First-principles data

Task: estimate the HSE result for PtNi7 (P-6m2) (+1.5% uniaxial strain along [11-20], other dimensions held) (remark: doubtful: the cell isn't fully relaxed).
Answer: net magnetic moment μ 0.85 μB per atom

Task: estimate the r2SCAN0 result for C6H16CoN10O8 (P-1) (+3.6% biaxial strain in the (001) plane).
Answer: net magnetic moment μ 0.07 μB per atom

Q: What does AM05 give for CoMn2Ni (P-6m2, No. 187) (constrained to the CoNiPt2 lattice)?
A: The net magnetic moment μ is 2.34 μB per atom.

Task: estimate the MS-B86bl result for CrO4Sc (Cmcm, No. 63).
Answer: net magnetic moment μ 0.17 μB per atom

Q: What does GGA-PBEsol give for ZnMoF6 (I4/mmm)?
A: The net magnetic moment μ is 0.25 μB per atom.

Q: What does HSE give for Cu4O3 (I41/amd)?
A: The net magnetic moment μ is 0.29 μB per atom.

Task: estimate the r²SCAN result for Co2Pu (Fd-3m, No. 227).
Answer: net magnetic moment μ 2.23 μB per atom

Q: What does HISS give for AlAuMnNi (Pmmm, No. 47) (constrained to the MnRhNiAl lattice) (remark: doubtful: it relaxed to a cell whose proportions differ from the given one's by over 8%)?
A: The net magnetic moment μ is 1.25 μB per atom.

Q: What does r²SCAN give for YFeB (P4/nmm) (remark: doubtful: it relaxed to a cell whose proportions differ from the given one's by over 8%)?
A: The net magnetic moment μ is 0.54 μB per atom.

Task: estimate the LDA result for CrPt5 (P4/mmm) (-0.5% biaxial strain in the (001) plane).
Answer: net magnetic moment μ 0.00 μB per atom

Task: estimate the GGA-PBEsol result for IrPd3Ni (Cm).
Answer: net magnetic moment μ 0.18 μB per atom

Task: estimate the HSE result for AlMnO6Sc2 (R3, No. 146).
Answer: net magnetic moment μ 0.40 μB per atom